Simulation summary

According to hybrid DFT (HSE06), Nb2W2CN (space group I-4m2, #119) has a calculated electronic band gap of 0.00 eV.
According to DFT (PBEsol), Mg2PbGePAs3 (space group P1) (remark: without LO-TO splitting) has a highest phonon wavenumber at q = 0 (without LO–TO splitting) of 353 cm-1.
According to GAM, NiCN2 (space group R-3m, #166) has a maximum site-projected spin moment of 1.290 Bohr magnetons.
According to DFT (PBEsol), Hf3Si2 (space group P4/mbm, #127) ((110) in-plane biaxial strain of -2%) has a V/N of 17.1 Å³/atom.